First-principles data

## AgCo2Nb in Fm-3m
LDA results
density of states within about 0.4 eV of the Fermi level: 0.773 states/eV per atom

## Ni9Fe2Ge in P4/mmm
optB88-vdW results
density of states within about 0.4 eV of the Fermi level: 0.899 states/eV per atom
spin polarisation near the Fermi level: -44.06 %
largest spin moment on one atom: 2.826 μB

## Co2MoTi3Si2Ge in Imm2
r²SCAN results
density of states within about 0.4 eV of the Fermi level: 0.538 states/eV per atom
energy relative to the Pm order: 2.031 meV/atom

## Al4CoU in P-62m, uniaxial [0001] strain of +1%
PBEsol results
density of states within about 0.4 eV of the Fermi level: 1.163 states/eV per atom
spin polarisation near the Fermi level: 45.37 %
largest spin moment on one atom: 1.402 μB
energy relative to the unstrained cell: 0.865 meV/atom
uniaxial stress, positive in tension: 1.691 GPa

## PbBiSn2Ag12 in I4/mmm
r²SCAN results
density of states within about 0.4 eV of the Fermi level: 0.282 states/eV per atom

## ordered Hf0.5Ti0.5PdNiAl in Pmn21
PBEsol results
density of states within about 0.4 eV of the Fermi level: 0.674 states/eV per atom

## NbCr6Ge6 in P6/mmm
PBEsol results
density of states within about 0.4 eV of the Fermi level: 0.966 states/eV per atom

## ordered Ge4BiAs0.5P1.5 in Pm
HSE06 results
density of states within about 0.4 eV of the Fermi level: 0.291 states/eV per atom

## Mg5CoS6 in C2/m
TASK results
remark: doubtful: the run may have ended in a false, metastable or unconverged electronic or spin state
density of states within about 0.4 eV of the Fermi level: 0.268 states/eV per atom
spin polarisation near the Fermi level: -99.68 %

## ordered Hf0.8Zr0.2Se1.6Te0.4 in P3m1
rev-vdW-DF2 results
density of states within about 0.4 eV of the Fermi level: 0.199 states/eV per atom

## AgNi2S4 in P2/m
r²SCAN results
density of states within about 0.4 eV of the Fermi level: 0.341 states/eV per atom

## HoPo in I4/mmm
LDA results
density of states within about 0.4 eV of the Fermi level: 4.998 states/eV per atom
largest spin moment on one atom: 3.319 μB

## Sn2AgAuCo in P3m1, spins antiparallel between neighbouring (10-11) planes
r²SCAN results
density of states within about 0.4 eV of the Fermi level: 0.412 states/eV per atom
largest spin moment on one atom: 0.411 μB

## AlAuF5 in P4/n
LDA results
remark: doubtful: differences from other cells or methods may come from unequal k-meshes, smearings or other settings
density of states within about 0.4 eV of the Fermi level: 0.273 states/eV per atom

## NiCo3Ir in Imm2
PBEsol results
density of states within about 0.4 eV of the Fermi level: 1.306 states/eV per atom
largest spin moment on one atom: 1.663 μB

## YRu3AlSn in P63/mmc
HISS results
density of states within about 0.4 eV of the Fermi level: 0.529 states/eV per atom

## Mg2CoCu3O6 in Pm, spins parallel
PBEsol results
density of states within about 0.4 eV of the Fermi level: 0.558 states/eV per atom
spin polarisation near the Fermi level: -33.92 %
largest spin moment on one atom: 1.702 μB

## VCuO3 in Im-3, under biaxial strain of +0.8% in the (111) plane
PBEsol results
density of states within about 0.4 eV of the Fermi level: 0.560 states/eV per atom
energy relative to the unstrained cell: 1.061 meV/atom
mean in-plane stress, positive in tension: 2.655 GPa

## Sn3InZn4La4 in Pm
HISS results
density of states within about 0.4 eV of the Fermi level: 0.418 states/eV per atom

## ordered Pt2AuIn0.5Ga0.5 in P4/mmm
BEEF-vdW results
density of states within about 0.4 eV of the Fermi level: 0.321 states/eV per atom

## Ga4In3NAs6 in R3m
PBEsol results
density of states within about 0.4 eV of the Fermi level: 0.103 states/eV per atom

## WRhPtPd in P4mm
HSE06 results
density of states within about 0.4 eV of the Fermi level: 0.568 states/eV per atom

## Mo13Nb3 in Amm2, at a pressure of 5 GPa
HSE06 results
density of states within about 0.4 eV of the Fermi level: 0.432 states/eV per atom

## C6H5NTe3 in P21/m, at a pressure of 1 GPa
optB86b-vdW results
remark: doubtful
density of states within about 0.4 eV of the Fermi level: 0.147 states/eV per atom